r²SCAN molecular dynamics gives the recoil ejection of TiCl from the surface of initially bare TiN(100), then modified (added Cl: 5.6 per nm²) (kick along the outward normal to the group TiCl as a whole, which has 5 Ti-N bonds to the surface and whose Ti lies 2.25 Å below the highest atom, 0.71 nm² cell at 0 K, one trajectory after a recoil of 8.294 eV) a magnetic moment within the TiCl's atomic spheres (at 13.46 fs) of 0.00 μB, a magnetic moment within the TiCl's atomic spheres (at 24.62 fs) of 0.68 μB, a magnetic moment within the TiCl's atomic spheres (at 39.5 fs) of 1.24 μB, a magnetic moment within the TiCl's atomic spheres (at 59.07 fs) of 1.63 μB, a magnetic moment within the TiCl's atomic spheres (at 87.14 fs) of 1.81 μB and a magnetic moment within the TiCl's atomic spheres (at 118.01 fs) of 1.80 μB.